First-principles data

Q: What does r2SCAN give for Nd<sub>2</sub>SiO<sub>4</sub>Se (No. 57)?
A: The K/μ is 1.88, the longitudinal sound velocity is 5.54 km/s, the transverse sound velocity is 3.09 km/s, the mean acoustic wave velocity is 3.44 km/s, the Debye temperature is 411 K and the κ<sub>L</sub>,min is 1.1 W/(m·K).